Computed values

r²SCAN-D4//ωB97X-D3(BJ) run on gas-phase dissociative electron attachment e⁻ + B(vinyl)3 → B(vinyl)2⁻ + C2H3 (remark: not checked against measurements) finished: reaction threshold energy from thermochemistry at 0 K = 3.45 eV
ωB97M-V//ωB97X-D3(BJ) run on gas-phase dissociative electron attachment e⁻ + Hdmap → CH2NMe2 + CH3CHOH⁻, parent molecule: 1-dimethylamino-2-propanol (remark: not checked against measurements) finished: reaction threshold energy from thermochemistry at 0 K = 3.63 eV
ωB97M-V//ωB97X-D3(BJ) run on reaction TaO(NH₂)₂(g) + e⁻ → Ta(NH₂)₂(g) + O⁻(g) (remark: not checked against measurements) finished: reaction threshold energy from thermochemistry at 0 K = 6.62 eV
PBE0-D3(BJ)//ωB97X-D3(BJ) run on the gas-phase dissociative electron attachment e⁻ + W(CO)5 → W(CO)4⁻ + CO (remark: not checked against measurements) finished: reaction threshold energy from thermochemistry at 0 K = -0.01 eV
B2GP-PLYP-D3(BJ)//ωB97X-D3(BJ) run on gas-phase dissociative electron attachment e⁻ + Ru(CO)3(thf) → Ru(CO)2(thf)⁻ + CO, thf: tetrahydrofuran (remark: not checked against measurements) finished: reaction threshold energy from thermochemistry at 0 K = 0.89 eV
PBE0-D3(BJ)//ωB97X-D3(BJ) run on gas-phase dissociative ionization e⁻ + Me-amd → CH3NCCH3 + NMe⁺ (rearranged) + 2 e⁻, parent molecule: the neutral radical of the N,N'-dimethylacetamidinato ligand (remark: not checked against measurements) finished: reaction threshold energy from thermochemistry at 0 K = 11.09 eV
B2GP-PLYP-D3(BJ)//ωB97X-D3(BJ) run on the gas-phase dissociative electron attachment e⁻ + GeMe2(NH2)2 → GeMe2(NH2)⁻ + NH2 (remark: not checked against measurements) finished: reaction threshold energy from thermochemistry at 0 K = 2.54 eV
B2GP-PLYP-D3(BJ)//ωB97X-D3(BJ) run on gas-phase electron-impact dissociative ionization FeI₂(CO)₃ + e⁻ → FeI₂(CO)₂⁺ (rearranged) + CO + 2e⁻ (remark: not checked against measurements; a ground state's spin is unsure) finished: reaction threshold energy from thermochemistry at 0 K = 8.98 eV
r²SCAN-D4//ωB97X-D3(BJ) run on gas-phase ion-pair formation e⁻ + BMeCl2 → BCl2⁺ + CH3⁻ + e⁻ (remark: not checked against measurements) finished: reaction threshold energy from thermochemistry at 0 K = 11.78 eV
PBE0-D3(BJ)//ωB97X-D3(BJ) run on dissociative (e,2e) reaction of gas-phase WH₂Cl₃ leading to neutral WH₂Cl₂ and the Cl⁺ ion (remark: not checked against measurements; a structure keeps a stray imaginary mode) finished: reaction threshold energy from thermochemistry at 0 K = 16.58 eV
PBE0-D3(BJ)//ωB97X-D3(BJ) run on reaction InHBr₂(g) + e⁻ → InHBr(g) + Br⁻(g) (remark: not checked against measurements) finished: reaction threshold energy from thermochemistry at 0 K = 0.10 eV
B2GP-PLYP-D3(BJ)//ωB97X-D3(BJ) run on neutral loss of SiH₃ on electron ionization of gaseous SnH₃(SiH₃) (products: SnH₃⁺ + SiH₃ + 2 e⁻) (remark: not checked against measurements) finished: reaction threshold energy from thermochemistry at 0 K = 10.42 eV
B2GP-PLYP-D3(BJ)//ωB97X-D3(BJ) run on gas-phase dissociative ionization e⁻ + SiH3Et → SiH3 + C2H5⁺ + 2 e⁻ (remark: not checked against measurements) finished: reaction threshold energy from thermochemistry at 0 K = 11.60 eV
CCSD(T)//ωB97X-D3(BJ) run on gas-phase ion-pair formation e⁻ + AlMe3(NCMe) → AlMe3⁻ + MeCN⁺ + e⁻, NCMe: acetonitrile (remark: not checked against measurements) finished: reaction threshold energy from thermochemistry at 0 K = 12.90 eV
r²SCAN-D4//ωB97X-D3(BJ) run on gas-phase ion-pair formation e⁻ + GeMe3(dmae) → GeMe2(dmae)⁺ + CH3⁻ + e⁻, dmae: 2-dimethylaminoethoxo (remark: not checked against measurements) finished: reaction threshold energy from thermochemistry at 0 K = 7.72 eV
r²SCAN-D4//ωB97X-D3(BJ) run on reaction SbOF₂(g) + e⁻ → SbF₂(g) + O⁻(g) (remark: not checked against measurements) finished: reaction threshold energy from thermochemistry at 0 K = 1.85 eV
B2GP-PLYP-D3(BJ)//ωB97X-D3(BJ) run on gas-phase dissociative ionization e⁻ + B(vinyl)Cl2 → BCl2⁺ + C2H3 + 2 e⁻ (remark: not checked against measurements) finished: reaction threshold energy from thermochemistry at 0 K = 12.27 eV
ωB97M-V//ωB97X-D3(BJ) run on gas-phase dissociative electron attachment e⁻ + NbMe3 → NbMe2 + CH3⁻ (remark: not checked against measurements) finished: reaction threshold energy from thermochemistry at 0 K = 2.74 eV
r²SCAN-D4//ωB97X-D3(BJ) run on gas-phase dissociative electron attachment e⁻ + ZnMePh → ZnMe + Ph⁻ (remark: not checked against measurements) finished: reaction threshold energy from thermochemistry at 0 K = 2.44 eV
ωB97M-V//ωB97X-D3(BJ) run on the gas-phase dissociative ionization e⁻ + Hf(SiCl3)Cl3 → HfCl3⁺ + SiCl3 + 2 e⁻ (remark: not checked against measurements) finished: reaction threshold energy from thermochemistry at 0 K = 10.58 eV
ωB97M-V//ωB97X-D3(BJ) run on gas-phase dissociative ionization e⁻ + SnH2Et2 → SnHEt2 + H⁺ + 2 e⁻ (remark: not checked against measurements) finished: reaction threshold energy from thermochemistry at 0 K = 16.67 eV
ωB97M-V//ωB97X-D3(BJ) run on gas-phase negative ion formation via e⁻ + WOI → WO⁻ + I (remark: not checked against measurements; includes a large, rough spin-orbit shift) finished: reaction threshold energy from thermochemistry at 0 K = 1.95 eV
CCSD(T)//ωB97X-D3(BJ) run on gas-phase dissociative electron attachment e⁻ + GaMe3(AsH3) → GaMe2(AsH3)⁻ + CH3 (remark: not checked against measurements) finished: reaction threshold energy from thermochemistry at 0 K = 2.29 eV
PBE0-D3(BJ)//ωB97X-D3(BJ) run on gas-phase dissociative electron attachment e⁻ + AlMe(SiH3) → AlMe + SiH3⁻ (remark: not checked against measurements) finished: reaction threshold energy from thermochemistry at 0 K = 0.28 eV